[band alignment in G0W0 (on r²SCAN's bands)] (001) triclinic MoW3Sn4Ti6O32 surface [No. 1] (remark: from the mean of two unlike faces): quasiparticle ionisation energy (IE) from G_0W_0 = 9.87 eV, one-shot GW electron affinity at the most stable facet = 6.59 eV
[r²SCAN] orthorhombic KVO4H2 [No. 43]: stabilization energy due to electron self-trapping = 1.40 eV, depth of the electron polaron state below the conduction band minimum = 3.50 eV, depth of the self-trapped electron level on V = 3.50 eV